Simulation summary

Q: What does PBEsol give for a W_V center in Cl6KV (F-43m) (1 in 4) (remark: doubtful)?
A: The calculated maximum bandgap in the neighbourhood of the Fermi energy is 0.738 eV.

Task: estimate the MACE-MPA-0 (machine-learned potential) result for Mn6Fe6CoNi2 (Cm).
Answer: transverse acoustic velocity vT in polycrystalline form 2.974 km/s and ΘD (elastic) 443.0 K